At the r²SCAN+U level, CoGaAl2O6 (space group R3, no. 146) shows a bulk modulus of 254 GPa.
At the DFT-r2SCAN level, Mn5Co3Sb4 (space group R3m, no. 160) shows a density of 7.60 g/cm³, an energy above competing phases of 42 meV/atom, a cohesive energy of 3.53 eV/atom and a states at Fermi level of 0.36 per eV per atom.
At the DFT-HSE06 level, Rb2LiScF6 (space group Fm-3m) shows a calculated least direct gap of 9.39 eV.
At the DFT-HSE06 level, Li2SrGeO4 (space group Pc) shows a volume of 13.8 Å³ per atom.